When an ordinary near-interfacial Si-Si bond in atomistic model 2 of SiO2 on a Si(001) substrate (1.9 Å into the Si from interface 1) is calculated with HSE (remark: one site in one model; shallow levels aren't counted), the stable charge state throughout the Si band gap is 0.00 e.
We ran r²SCAN on an In atom (bonded to 6 O; 3.32 Å from the defect) at interstitial H (charge -1; as H on metal; nearest metals In at 1.8 Å, Zn at 2.2 Å, Zn at 2.5 Å, Zn at 3.2 Å and In at 3.3 Å) in amorphous InGaZnO_x (In/Ga/Zn molar ratio 5/1/6) (remark: such values missed their lab check, which had only other elements; a learned potential made the glass; usually not the lowest form at this charge) and found that its ¹¹⁵In quadrupole coupling C_Q (eQV_zz/h) is 166 MHz and its EFG asymmetry parameter η is 0.82.
When the reaction O-H* + SiHCl3 → O-SiHCl2* + HCl (first ligand exchange) on hydroxylated α-cristobalite SiO2(101) with 4.9 single silanols per nm² (1.63 nm² cell) is calculated with HSE06-D3(BJ)//r2SCAN+rVV10 (remark: r2SCAN+rVV10 missed its lab check on barriers), the activation barrier relative to the adsorbed state is 0.79 eV, the saddle-point energy relative to the separated reactants is 0.26 eV, the reverse activation barrier measured from the adsorbed final state is 1.14 eV and the E_a,overall incl. desorption (largest energy increase from any state to a later one) is 0.79 eV.
When an O atom (bonded to 1 In and 2 Ga; 2.32 Å from the defect) at interstitial H (charge +1; as a hydroxyl; nearest metals Ga at 2.4 Å, Zn at 2.5 Å, Zn at 2.7 Å, Zn at 2.8 Å and Ga at 3.0 Å) in amorphous InGaZnO4 is calculated with r²SCAN (remark: not checked against measurements; a learned potential made the glass; without the cell's charged background, about 0.2 eV higher per unit of positive charge; with the core hole its sign may differ), the initial-state O 1s core-level binding energy shift relative to the O average in the defect-free film is 0.30 eV and the initial-state O 1s core-level binding energy shift relative to the same atom in the defect-free structure is 0.17 eV.
When the ligand transfer F* + SiHCl(CH3)2 → Cl* + SiHF(CH3)2, which hands Cl to a top Zr atom (originally bonded to 5 F and 3 O) on fluorine-terminated m-ZrO2(-111) with a F surface density of 18.0 nm⁻² (1.33 nm² cell) is calculated with transition-state theory on r2SCAN+rVV10 (remark: this method missed its lab check on barriers; a lower path may exist; the starting site has a lower form; the surface is metastable, as it has a lower form), the log10(rate/s⁻¹) per free site, from the gas at 1 Torr and 150 °C is -11.9, the log10(rate/s⁻¹) per free site, from the gas at 1 Torr and 250 °C is -9.6, the log10(rate/s⁻¹) per free site, from the gas at 1 Torr and 350 °C is -8.0, the lg(k/s⁻¹) at 150 °C, reactant already adsorbed is -6.8, the lg(k/s⁻¹) at 250 °C, reactant already adsorbed is -3.1 and the lg(k/s⁻¹) at 350 °C, reactant already adsorbed is -0.6.
We ran r2SCAN molecular dynamics on one impact of a neutral 5 eV Cl atom on HfO2(-111) (monoclinic, clean surface) (incident along the normal, aimed at a point 0.1 Å from the highest Hf atom, on a line that passes 1.69 Å from O at the top and 0.10 Å from Hf 0.9 Å below the top, slab at 0 K, depths below the host's highest atom, negative above it) (remark: one trajectory, not a mean) and found that its kinetic energy (KE) of the bombarding particle after 72.9 fs is 2.72 eV, its kinetic energy (KE) of the bombarding particle after 90.2 fs is 2.10 eV and its kinetic energy (KE) of the bombarding particle after 109.6 fs is 1.76 eV.
When the aqueous cleavage of the Si-H bond of Si(SiH3)(NH2)(OH)-H (a cluster model of silicon with nitrogen) by HF (3 further explicit waters, etchant at 1 mol/L, an alternative to the lowest path found, associative path) is calculated with PBE0-D3(BJ)/SMD//B3LYP-D4 (remark: this method missed its lab check), the Gibbs free energy barrier at 25 °C (largest rise from the reactants or any preceding minimum) is 95.4 kJ/mol.
When a Zn atom (bonded to 4 O; 2.66 Å from the defect) at interstitial H (charge +1; as a hydroxyl; nearest metals Zn at 2.5 Å, Zn at 2.6 Å, Zn at 2.6 Å, Zn at 2.7 Å and Zn at 2.7 Å) in amorphous In-Zn mixed oxide with a molar In-to-Zn ratio of 1:1 is calculated with LAK on r2SCAN geometries (remark: such values missed their lab check; a learned potential made the glass; the structure isn't a minimum in HSE06; includes a lasting rearrangement of the glass), the nuclear quadrupole coupling constant C_Q of ⁶⁷Zn is 31.8 MHz.
We ran HSE06 on r2SCAN+rVV10 geometries on wurtzite Al0.75Sc0.25N alloyed with Y at 8.33% of the cation sites (stress-free, one quasi-random Al32Sc12Y4N48 cell, uniform polarization reversal through the layered hexagonal structure) and found that its computed band gap (at the transition state) is 2.8 eV.
When the conversion of adsorbed CHCHO and adsorbed oxygen into adsorbed CHCO and adsorbed OH on W(110) is calculated with harmonic transition-state theory on rev-vdW-DF2 (remark: this method missed its lab check on barriers), the log10 of the forward rate constant in s⁻¹ at 200 °C, per site at unit coverages is -7.8, the log10 of the forward rate constant in s⁻¹ at 300 °C, per site at unit coverages is -4.1, the log10 of the forward rate constant in s⁻¹ at 400 °C, per site at unit coverages is -1.6 and the base-10 logarithm of the per-site reverse rate constant in s⁻¹ at 300 °C and unit coverages is 1.7.
When Hf on Cd's site in zinc-blende CdS in F-43m (with the pure elements as reservoirs) is calculated with r2SCAN with HSE06 band edges (remark: not checked against measurements), the defect formation enthalpy with the Fermi energy at midgap is -2.25 eV and the energetically most favorable charge state, Fermi level halfway between VBM and CBM is 2 e.
When the etch step *AlF2 + HCl(g) → *AlF2-Cl + H (on 1 N) (HCl splitting its H-Cl bond) on AlN(0001), with three F for every four top Al atoms (1.00 nm² cell) is calculated with ωB97M-V//r2SCAN+rVV10 (remark: not checked against measurements; the polar slab has an unscreened field), the adsorption energy of the unreacted molecule (negative = exothermic) is -1.10 eV.
We ran PBEsol ΔSCF on r2SCAN+rVV10 geometries on a C atom (in C5H5N; bonded to H, C and N) of reacted pyridine (inserted into a surface Si-Si bond) on silicon (100) surface in the 2×1 reconstruction with one fluorine atom bonded to each dimer atom (coverage 0.85 per nm²) (remark: not checked against measurements; other products may be lower) and found that its core-level C 1s binding-energy shift (relative to C bonded to H, N and C in gaseous pyridine) is -0.45 eV.
We ran r²SCAN on Si on La's site in hexagonal La2O3 in P-3m1 and found that its Q_Bader(Si), q = +1 is 3.29 e and its Q_Bader(Si), q = -1 is 1.83 e.
We ran HSE06 on r2SCAN geometries on an O atom (bonded to 3 In at 2.13 to 2.20 Å) in amorphous In-Ga mixed oxide with a molar In-to-Ga ratio of 3:1 (defect-free, quenched sample 4) (remark: such values missed their lab check; a learned potential made the glass) and found that its ¹⁷O C_Q is -3.70 MHz.
When the gas-phase silylation Pt(CH3)3Cp + SiH4 → Pt(SiH3)(CH3)3 + CpH is calculated with ωB97X-D3(BJ), the entropy of activation at 298 K with respect to the free reactants (singlet channel, 1 bar standard state) is -169.6 J/(mol K) and the ZPE contribution to ΔH‡ relative to the separated reactants on the singlet surface is 2.5 kJ/mol.
We ran rev-vdW-DF2 on CHC on Ru(10-11) (0.93 nm² cell) and found that its average formation energy per adsorbate at a coverage of 1.1 nm⁻², relative to gas-phase CH4 and H2 is 1.50 eV, its average formation energy per adsorbate at a coverage of 2.2 nm⁻², relative to gas-phase CH4 and H2 is 1.50 eV, its average formation energy per adsorbate at a coverage of 3.2 nm⁻², relative to gas-phase CH4 and H2 is 1.50 eV, its average formation energy per adsorbate at a coverage of 4.3 nm⁻², relative to gas-phase CH4 and H2 is 1.63 eV, its average formation energy per adsorbate at a coverage of 5.4 nm⁻², relative to gas-phase CH4 and H2 is 1.75 eV and its average formation energy per adsorbate at a coverage of 6.5 nm⁻², relative to gas-phase CH4 and H2 is 1.87 eV.
We ran r2SCAN+rVV10 on wurtzite Al0.83Sc0.17N alloyed with Gd at 4.17% of the cation sites (stress-free, one quasi-random Al38Sc8Gd2N48 cell) and found that its √(C_33^D/ρ) is 9.27 km/s.
When InP (indium phosphide) in F-43m (in shear on (001) along [110], other stresses relaxed) is calculated with r²SCAN (remark: on a coarse k-mesh that may miss the band edges), the E_g at the highest stress reached with r2SCAN is 0.00 eV.
We ran LAK on r2SCAN geometries on an O atom (bonded to 2 In and 2 Zn; 3.89 Å from the defect) at interstitial H (charge -1; as H on metal; nearest metals Zn at 1.6 Å, Zn at 1.7 Å, Zn at 2.7 Å, Zn at 2.8 Å and In at 2.8 Å) in amorphous In-Zn mixed oxide with a molar In-to-Zn ratio of 1:5 (remark: such values missed their lab check; a learned potential made the glass; usually not the lowest form at this charge) and found that its ¹⁷O C_Q is 2.79 MHz.
We ran r²SCAN on a dangling bond on a Si atom back-bonded to three Si atoms, with F added, near the interface between HfO2 and Si(001) (0.6 Å into the Si from interface 1, the upper (001) face of Si against HfO2) (remark: one site in one model; the site was built around H, so may be tight; a lower structure may be missing; not checked against measurements) and found that its defect binding energy (positive if binding is favorable) relative to F_i placed 7.9 Å inside the Si, with the Fermi energy at the VBM of Si is 2.27 eV, its BE vs. interstitial F at depth 7.9 Å in Si (E_F at Si midgap, positive = bound) is 2.65 eV and its E_b (relative to F_i at 7.9 Å depth in Si, E_F = E_C of Si, positive if bound) is 2.62 eV.
When polar orthorhombic (Pca21) Hf0.5Zr0.5O2 with Mg on 3.12% of the cation sites and compensating vacancies on 1.56% of the O sites ((111) film at -2% biaxial strain, one quasi-random Zr16Hf15MgO63 cell) is calculated with r2SCAN+rVV10, the ECN(O) is 3.4 and the average first-shell bond length of O is 2.121 Å.
We ran GGA-PBEsol on Pt cluster with 3 atoms on Cu(100) (lowest form found, unreacted with the surface) (remark: the same calculation in r2SCAN+rVV10 missed its lab check; the program warned about an electronic state) and found that its energy released per atom on forming the adsorbed cluster from free gas-phase atoms (positive if exothermic) is 5.94 eV.
When BH2OC(CH3)(CHC(CH3)(O)) adsorbed on Rh(211) is calculated with detailed balance with unit sticking on optB88-vdW//rev-vdW-DF2 (remark: the same calculation in rev-vdW-DF2 missed its lab check on binding energies; some starts fell apart, so it may be short-lived), the log10 k_des (s⁻¹) at 200 °C is -8.2, the log10 k_des (s⁻¹) at 300 °C is -3.5 and the log10 k_des (s⁻¹) at 400 °C is -0.2.